formula; symmetry; method; remark; ΔE_mix vs. Pm-3n Cr3Ga and Pm-3n Nb3Ga [meV atom⁻¹]
Ga2Cr3Nb3; No. 155; RPBE; doubtful: it includes the strain energy of another functional's geometry; 58.32